Measurements on CdTe (zincblende, F-43m) find a static permittivity of 10.2 (300 K).
Task: estimate the r²SCAN result for hexagonal cadmium(II) telluride.
Answer: static k value 10.4

Task: estimate the r²SCAN result for cadmium pyroborate (Cd$_{2}$B$_{2}$O$_{5}$) [P-1].
Answer: static k value 9.0

Q: What does r2SCAN+D4 give for BiCdO$_{2}$I [P2$_{1}$/m]?
A: The static k value is 14.6.

Q: What does r²SCAN give for cubic sodium tetraselenoantimonate?
A: The static k value is 14.6.

Task: estimate the r2SCAN+rVV10 result for lithium hexafluoroniobate (LiNbF$_{6}$) [R-3].
Answer: static k value 6.8

Q: What does r²SCAN give for Sr$_{5}$Ca$_{4}$C$_{9}$S$_{3}$ [P2$_{1}$]?
A: The static k value is 19.1.

Task: estimate the r²SCAN result for LiZnInS$_{2}$ [R3m].
Answer: static k value 18.9

Q: What does r²SCAN give for NaIO2F2 [Cmcm]?
A: The static k value is 7.4.

Q: What does r2SCAN+rVV10 give for Be$_{2}$B$_{3}$P$_{7}$O$_{24}$ [P2/c]?
A: The static k value is 5.4.

Q: What does r²SCAN give for Rb3TbCl6 [R3]?
A: The static k value is 5.5.

Q: What does r²SCAN give for K$_{2}$CdSnS$_{4}$ [I-4]?
A: The static k value is 11.0.

Task: estimate the r2SCAN+rVV10 result for Ba$_{2}$SrI$_{6}$ [P-62m].
Answer: static k value 10.3

Task: estimate the r²SCAN result for rubidium hexafluorotitanate(IV) (Rb$_{2}$TiF$_{6}$) [P6$_{3}$mc].
Answer: static k value 6.6

Q: What does r²SCAN give for NdV$_{2}$O$_{6}$(IO$_{3}$) [Pbcm]?
A: The static k value is 13.7.

Task: estimate the r2SCAN+rVV10 result for Re3SnAs6 [R-3m].
Answer: static k value 33.7

When NaVO3 (α, C2/c) is measured, the static permittivity is 17 (single crystal, along Z).
Q: What does r²SCAN give for NaVO3 [R3c]?
A: The static k value is 16.4.

Q: What does r2SCAN+rVV10 give for Ba$_{2}$CaI$_{3}$Br$_{3}$ [P-62m]?
A: The static k value is 11.7.

Q: What does r²SCAN give for SrCa$_{2}$N$_{2}$ [P-3m1]?
A: The static k value is 24.5.

Task: estimate the r²SCAN result for caesium hexafluorogermanate (Cs$_{2}$GeF$_{6}$) [Fm-3m].
Answer: static k value 5.0

Task: estimate the r²SCAN result for Li$_{2}$SrTiO$_{4}$ [I-42m].
Answer: static k value 9.6

Q: What does r2SCAN+rVV10 give for GaTeI [Pnnm]?
A: The static k value is 9.7.

Q: What does r²SCAN give for Li2GeS3 [C2/m]?
A: The static k value is 24.3.

Task: estimate the r²SCAN result for ScPO$_{4}$·2H$_{2}$O [P2$_{1}$/c].
Answer: static k value 6.5

Q: What does r2SCAN+rVV10 give for Li$_{2}$Si$_{7}$O$_{15}$ [Aem2]?
A: The static k value is 4.2.